Calculated properties

According to LDA, ZnCaBa2O4 [Cmmm] (remark: doubtful: the cell and its end members may not have kept one structure) has a Ca3ZnO4–Ba3ZnO4 mixing energy (Cmmm endmembers as reference) of 123.8 meV/atom.